DFT results

1. MgHg4Se4Te in Imm2: r2SCAN meta-GGA volume 30 Å³/atom
2. Sr6AsP3 in Cm: PBEsol+D3 hole mass (harmonic mean over directions) 0.329 m_e
3. Mn2ZrS6 in P-3m1: PBEsol+DMFT largest lasting moment of a d shell in the paramagnet 3.255 μB, largest instantaneous moment of a d shell 3.478 μB
4. PtTaGe in P21/m: HSE06 hybrid DFT volume 16 Å³/atom
5. Pb3SnO6 in R-3, at 1.5 GPa: GGA-PBEsol lowest optical phonon at the zone centre (negative if imaginary) 66.17 cm⁻¹
6. Sr2YNbO6 in C2/m: GGA-PBEsol static permittivity 41; vs observed: Sr2YNbO6 (P21/c): static permittivity = 32 (ceramic, microwave frequency)
7. Zn4SeS2Te in I-4, +2% biaxial strain in the (100) plane, other dimensions held: GGA-PBEsol (remark: without LO-TO splitting) top optical phonon 285 cm-1
8. HgPb4STe4 in R3m: DFT-LDA energy of formation -0.3 eV/atom
9. Ge3SeTe2 in P3m1: GGA-PBEsol (remark: doubtful) hole mass (harmonic mean over directions) 0.087 m_e
10. BaSe2S in P-421m, -3% uniaxial strain along [100]: mBEEF energy relative to the unstrained cell 2.044 meV/atom, uniaxial stress, positive in tension -0.731 GPa
11. AlZrHf2C4 in Pmmm: PET-OMAD-S (machine-learned potential) energy of formation -0.5 eV/atom
12. MoTi3C3N in R3m: HSE06 hybrid DFT density of states within about 0.2 eV of the Fermi level 0.292 states/eV per atom
13. Ga2SbTeSe3 in Cm: PET-MAD-S 1.6 (machine-learned potential) (remark: doubtful: the cell and its end members may not have kept one structure) energy of mixing from Ga2SbSe4 and Ga2SbTe4 in the I4/m structure 0.171 meV/atom
14. BaCa3CdTe5 in Cm: AM05 hole mass (harmonic mean over directions) 0.353 m_e
15. TiRu2Ta in Fm-3m: SOGGA11 density of states within about 0.2 eV of the Fermi level 1.129 states/eV per atom, mean Fermi velocity 2.993 10⁵ m/s
16. ZrLiNO in P-6m2: MACE-MPA-0 (machine-learned potential) bulk modulus 172 GPa